DFT results

1. Y2Ag2TeSe3 (Cm): PBEsol (remark: doubtful) static permittivity 19
2. rock-salt scandium monosulfide (Fm3̄m), +2.4% strain applied along the [110] axis: PET-OMat-S (machine-learned potential) energy relative to the unstrained cell 2.430 meV/atom, uniaxial stress, positive in tension 1.898 GPa
3. ordered Cd₀.₅Zn₀.₅S (P4̄m2), -0.8% strain applied along the [001] axis: MS1 energy relative to the unstrained cell 0.136 meV/atom, uniaxial stress, positive in tension -0.190 GPa
4. HgZn2S2Te (P3m1): PET-MAD-S 1.6 (machine-learned potential) lowest optical phonon at the zone centre (negative if imaginary) 13.97 cm⁻¹